{"compound": "intermetallic TaW8(301) surface", "space_group": "I4/mmm", "method": "r2SCAN+rVV10", "surface energy [J/m2]": 3.9}
{"compound": "intermetallic La2Rh(112) surface", "space_group": "Pnma", "method": "r2SCAN", "surface energy [J/m2]": 0.8}
{"compound": "intermetallic ScHf2NbCo8(11-23) surface", "space_group": "R3m", "system": "NSP calculation", "method": "PBEsol", "surface energy [J/m2]": 2.8}
{"compound": "SrMg6MnO8 (strontium magnesium manganese oxide)", "space_group": "P4/mmm", "system": "(001) facet", "method": "r2SCAN+U", "remark": "may be polar", "surface energy [J/m2]": 0.3}
{"compound": "intermetallic Zr5AlSn2(321) surface", "space_group": "I4/mcm", "method": "r2SCAN", "surface energy [J/m2]": 1.7}
{"compound": "CaPb2RuO6 (calcium lead ruthenium oxide)", "space_group": "P2_1/c", "system": "(111) facet", "method": "r2SCAN", "remark": "perhaps lowered by a distortion", "surface energy [J/m2]": 0.7}
{"compound": "intermetallic MnFeGa(201) surface", "space_group": "Pnma", "method": "r2SCAN", "surface energy [J/m2]": 1.7}
{"compound": "Mg3MoO6 (magnesium molybdenum oxide)", "space_group": "R-3", "system": "(12-32) facet", "method": "r2SCAN", "remark": "perhaps lowered by a distortion", "surface energy [J/m2]": 1.0}
{"compound": "Zr5N2 (zirconium nitride)", "space_group": "C2/c", "system": "(301) facet", "method": "r2SCAN", "surface energy [J/m2]": 2.1}
{"compound": "intermetallic RuIn3(212) surface", "space_group": "P4_2/mnm", "method": "r2SCAN", "remark": "may be polar", "surface energy [J/m2]": 1.2}
{"compound": "NiPdTe (nickel palladium telluride)", "space_group": "P4/nmm", "system": "(201) facet, NSP calculation", "method": "r2SCAN", "surface energy [J/m2]": 0.6}
{"compound": "Sc7In3N2", "space_group": "Cmmm", "system": "(010) surface", "method": "r2SCAN", "surface energy [J/m2]": 0.8}
{"compound": "SrLa4Si3O13", "space_group": "P63", "system": "(0001) surface", "method": "r2SCAN", "surface energy [J/m2]": 0.9}
{"compound": "Na2HgGeTe4(100) surface", "space_group": "I-42m", "method": "r2SCAN", "surface energy [J/m2]": 0.2}
{"compound": "intermetallic Sc8RuAg2(31-1) surface", "space_group": "C2/m", "method": "r2SCAN", "surface energy [J/m2]": 1.3}
{"compound": "intermetallic Tm2Ru(110) surface", "space_group": "I4/mcm", "method": "r2SCAN", "surface energy [J/m2]": 1.3}
{"compound": "AgZnGaTe3 (silver zinc gallium telluride)", "space_group": "C222_1", "system": "(101) facet", "method": "r2SCAN+rVV10", "surface energy [J/m2]": 0.4}
{"compound": "C11b WSi2(103) surface", "method": "r2SCAN", "surface energy [J/m2]": 2.6}
{"compound": "ErWC2 (erbium tungsten carbide)", "space_group": "Pnma", "system": "(102) facet", "method": "r2SCAN", "surface energy [J/m2]": 2.0}
{"compound": "B20 RhSi(201) surface", "method": "r2SCAN", "surface energy [J/m2]": 1.7}
{"compound": "BaCu2Te2", "space_group": "Pnma", "system": "(210) surface", "method": "r2SCAN", "surface energy [J/m2]": 0.4}
{"compound": "chalcopyrite BeSnAs2", "space_group": "I-42d", "system": "(211) surface", "method": "r2SCAN+rVV10", "surface energy [J/m2]": 1.0}
{"compound": "PrBO3(101) surface", "space_group": "Pnma", "method": "r2SCAN", "surface energy [J/m2]": 0.9}
{"compound": "Ga4Te3 (gallium telluride)", "space_group": "Pnnm", "system": "(010) facet", "method": "r2SCAN+rVV10", "surface energy [J/m2]": 0.4}
{"compound": "ordered CaTe0.75S0.25(10-17) surface", "space_group": "R3m", "method": "r2SCAN", "remark": "may be polar", "surface energy [J/m2]": 0.5}
{"compound": "Sc7NCl12(10-10) surface", "space_group": "R-3", "method": "r2SCAN", "surface energy [J/m2]": 0.2}
{"compound": "intermetallic Ag3Cd2(100) surface", "space_group": "Fdd2", "method": "r2SCAN", "surface energy [J/m2]": 0.8}
{"compound": "intermetallic YCu4Zn8(001) surface", "space_group": "I4/mmm", "method": "r2SCAN", "surface energy [J/m2]": 1.4}
{"compound": "Mg2CoZn3", "space_group": "R-3m", "system": "(12-32) surface", "method": "r2SCAN", "surface energy [J/m2]": 1.4}
{"compound": "La3YSc4O12 (lanthanum yttrium scandium oxide)", "space_group": "Pm", "system": "(12-1) facet", "method": "r2SCAN", "surface energy [J/m2]": 1.3}
{"compound": "CuAl2-type Zr2Ni(001) surface", "system": "NSP calculation", "method": "r2SCAN", "surface energy [J/m2]": 2.0}
{"compound": "double perovskite Sr2YSbO6(111) surface", "method": "r2SCAN", "surface energy [J/m2]": 1.3}